Simulation summary

At the OFR2 level, a neutral La interstitial in LaYGa2Al2 (P-3m1) (24-atom cell, from the pure elements) (remark: doubtful: it includes the strain energy of another functional's geometry) shows a formation energy of 1.6 eV. According to PBEsol, the InPd₂Pu₂ (1 0 1) surface (P4/mbm) (6.9 Å film) (remark: not the ground state) has a surface energy of 1.3 J/m2. According to PBEsol, KNaPuCl6 (Cm) has a largest spin moment on one atom of 4.280 μB. At the HSE06 level, the BiSnSe₃ (0 1 0) surface (P2₁/m) (6.0 Å film) shows a calculated band gap of 0.0 eV. At the r2SCAN+rVV10 level, Sn₄Ni₂Pd (C2/m) shows a density of states within about 0.2 eV of the Fermi level of 0.362 states/eV per atom. At the PET-MAD-S 1.6 (machine-learned potential) level, the disodium cyanamide (1 0 0) surface (C2/m) (9.5 Å film) shows a surface energy of 0.7 J/m2. At the SevenNet-l3i5 (machine-learned potential) level, Zn substituting for Pd (site 2 of 2) in D022 NbPd3 (I4/mmm) (1 in 27) shows a substitution energy of 0.4 eV. At the PBEsol level, neutral thorium on the barium site in ThBaP₂O₈ (C2/c) (48-atom cell) shows a net spin moment of the cell of 2 μB and a largest spin moment on one atom of 0.762 μB. At the optPBE-vdW level, the Pt₃Ba (11-20) surface (R-3m) (9.1 Å film) (remark: doubtful: it includes the strain energy of another functional's geometry) shows a surface energy of 1.2 J/m2. At the HSE06 level, the neutral yttrium self-interstitial in Al₂Cu₃Y (P6/mmm) (54-atom cell) shows a density of states within about 0.4 eV of the Fermi level of 0.365 states/eV per atom. According to PBEsol, a 2D form of GaRhSe₃ has an electron affinity of 4.7 eV. According to r2SCAN, a nitrogen substitutional on carbon (next to 3 Hf and 3 Ta) in TaHf₅C₂ (P3m1) (12.5% N) has a lattice constant a of 3.201 Å, a lattice constant c of 15.57 Å, a mean distance from the doped site to its 6 nearest neighbours of 2.246 Å and a change in volume per atom of -0.259 %. According to HSE06, a chlorine substitutional on iodine (3-fold site) in strontium iodide (Pbca) (1 in 16) has a lattice constant a of 7.968 Å, a lattice constant b of 15.48 Å, a lattice constant c of 8.218 Å, a mean distance from the doped site to its 3 nearest neighbours of 3.010 Å and a change in volume per atom of -1.801 %. At the HSE06 level, a zinc substitutional on gallium in a sheet of GaBNP (1 in 8) (remark: doubtful) shows a work function of 5.6 eV. At the PBEsol level, a vanadium substitutional on iron in L12-ordered PtFe₃ (1 in 24) (remark: doubtful) shows a substitution energy of -1.0 eV. According to r2SCAN+SOC, V3B2 (P4/mbm) has a density of states within about 0.4 eV of the Fermi level of 0.367 states/eV per atom.